| Compound | Case | Theory | Remark | Segregation energy from substitutional solution in bulk copper (negative when the solute is bound) [eV] |
|---|---|---|---|---|
| Ag solute at the Σ3 (111)[1-10] STGB in fcc Cu | Cu substitutional site, 2.1 Å off the boundary plane, 1 solute/0.66 nm² | r²SCAN | this method missed its lab check | 0.01 |